At the optB88-vdW//r²SCAN+rVV10 level, the reaction [CH2O]* + Hf(NMe2)4 → NMe2* + [CH2O]Hf(NMe2)3* (Hf(NMe2)4 = tetrakis(dimethylamido)hafnium) at a full inhibitor layer of trimethoxy(propyl)silane (bound by Si(nPr)(OMe)3 → SiC5H13O2* + CH2O* + ½ H2; 2.0 per nm²) on W (110), bare (1.48 nm² cell) (remark: not checked against measurements; an unconfirmed saddle) shows a ΔE‡ relative to the separated reactants of 1.16 eV and a reaction barrier from the adsorbed state of 2.26 eV.
At the optB88-vdW//r²SCAN+rVV10 level, the reaction O-H* + Ru(EtCp)2 → O-Ru(EtCp)* + EtCpH (Ru(EtCp)2 = bis(ethylcyclopentadienyl)ruthenium) at a full inhibitor layer of 1,2,4-triazole (bound by triazole + OH* → C2H2N3* + H2O; 3.4 per nm²), less one molecule per cell, on a-SiO2 (4.1 OH/nm²) (1.45 nm² cell) (remark: not checked against measurements; one patch of a glass that a learned potential made; the slab has a lower form) shows a ΔE‡ relative to the separated reactants of 0.84 eV, a reaction barrier from the adsorbed state of 2.02 eV, a reaction energy from the separated reactants to the adsorbed products of -0.06 eV and a reaction energy between isolated reactants and isolated products of 1.42 eV.
According to optB88-vdW//r²SCAN+rVV10, the reaction [C6H17N2Si]* + Ru(EtCp)(NC4H4) → EtCp* + [C6H17N2Si]Ru(NC4H4)* (Ru(EtCp)(NC4H4) = (ethylcyclopentadienyl)(pyrrolyl)ruthenium) at a full inhibitor layer of bis(dimethylamino)dimethylsilane (bound by SiMe2(NMe2)2 → SiC6H17N2* + ½ H2; 1.9 per nm²) on Ru (0001), bare (1.57 nm² cell) (remark: not checked against measurements; from a constrained structure, not a true saddle) has a ΔE‡ relative to the separated reactants of 3.22 eV and a reaction barrier from the adsorbed state of 4.11 eV.
According to optB88-vdW//r²SCAN+rVV10, the reaction [C5H7O2]* + Hf(OtBu)4 → OtBu* + [C5H7O2]Hf(OtBu)3* (Hf(OtBu)4 = tetrakis(tert-butoxo)hafnium) at a full inhibitor layer of acetylacetone (enol) (bound by Hacac + OH* → C5H7O2* + H2O; 3.3 per nm²), less one molecule per cell, on amorphous HfO2 with 6.7 OH per nm² (1.19 nm² cell) (remark: not checked against measurements; an unconfirmed saddle; one patch of a glass that a learned potential made) has a ΔE‡ relative to the separated reactants of 0.55 eV.
At the optB88-vdW//r²SCAN+rVV10 level, the reaction N-H* + Mo(MeCp)(CO)2(NO) → N-Mo(CO)2(NO)* + MeCpH (Mo(MeCp)(CO)2(NO) = dicarbonyl(methylcyclopentadienyl)(nitrosyl)molybdenum) at a full inhibitor layer of acetylacetone (enol) (bound by Hacac + NH2* → C5H7O2* + NH3; 3.4 per nm²), less one molecule per cell, on a-Si3N4 with an areal density of 4.3 per nm² for NH2 and 4.3 per nm² for NH (1.16 nm² cell) (remark: not checked against measurements; an unconfirmed saddle; its edge-sharing tetrahedra may be unusually reactive; one patch of a glass that a learned potential made; the slab has a lower form) shows a ΔE‡ relative to the separated reactants of 1.50 eV, a reaction barrier from the adsorbed state of 2.53 eV and a change in transition-state energy on inhibition, inhibited minus uninhibited, most favourable site on each surface of 1.04 eV.
According to optB88-vdW//r²SCAN+rVV10, the reaction O-[C3H9Si]* + Hf(NMe2)4 → O-Hf(NMe2)3* + [C3H9Si]NMe2 (Hf(NMe2)4 = tetrakis(dimethylamido)hafnium) at a full inhibitor layer of (dimethylamino)trimethylsilane (bound by SiMe3(NMe2) + H* → SiC3H9* + C2H7N; 2.7 per nm²), less one molecule per cell, on amorphous Al2O3 with 7.2 OH per nm² (1.11 nm² cell) (remark: not checked against measurements; one patch of a glass that a learned potential made; the slab has a lower form) has a ΔE‡ relative to the separated reactants of -0.05 eV, a reaction barrier from the adsorbed state of 1.33 eV, a reaction energy from the separated reactants to the adsorbed products of -0.98 eV and a reaction energy between isolated reactants and isolated products of -0.55 eV.
At the RPBE//r²SCAN+rVV10 level, the reaction Ru(chd)(CO)3 → Ru(CO)3* + chd* (Ru(chd)(CO)3 = tricarbonyl(1,3-cyclohexadiene)ruthenium) on Cu (111), bare (0.88 nm² cell) (remark: r2SCAN+rVV10 missed its lab check on barriers; a lower path may exist; crowded by its periodic images) shows a ΔE‡ relative to the separated reactants of 1.44 eV and a largest E_a from a path minimum of 0.28 eV.
At the r²SCAN+rVV10 level, the reaction Ru(chd)(CO)3 → C9H7O3Ru* + H* (by C-H scission, on the surface's metal atoms; Ru(chd)(CO)3 = tricarbonyl(1,3-cyclohexadiene)ruthenium) at a full inhibitor layer of acetylacetone (enol) (bound by Hacac → C5H7O2* + ½ H2; 3.4 per nm²) on bare TiN(100) (1.78 nm² cell) (remark: not checked against measurements; from a constrained structure, not a true saddle) shows a ΔE‡ relative to the separated reactants of 4.50 eV and a change in transition-state energy on inhibition, inhibited minus uninhibited, most favourable site on each surface of 4.85 eV.